HSE06 on r2SCAN geometries predicts that an In atom (bonded to 6 O; 3.92 Å from the defect) at an O vacancy holding one H (charge +1; as H on metal; the missing O was bonded to 3 In and 1 Zn; nearest metals In at 2.1 Å, Zn at 2.4 Å, In at 2.6 Å, In at 2.7 Å and In at 3.0 Å) in a-InZnO (In:Zn = 2:1) (remark: such values missed their lab check, which had only other elements; a learned potential made the glass; includes a lasting rearrangement of the glass) has a QCC C_Q for In-115 of -162 MHz.
r2SCAN meta-GGA gives an In atom (bonded to 5 O; to 6 O without the defect; 2.50 Å from the defect) at an O vacancy with one H 4.1 Å away (charge +1; as H on metal; the missing O was bonded to 4 In; the metals nearest to the vacant site are In at 2.2 Å, In at 2.3 Å, In at 2.5 Å, In at 2.7 Å and Zn at 2.9 Å) in a-InZnO (In:Zn = 5:1) (remark: such values missed their lab check, which had only other elements; a learned potential made the glass; the sign means little, as η is near 1) a QCC C_Q for In-115 of -235 MHz and an EFG asymmetry parameter η of 0.95.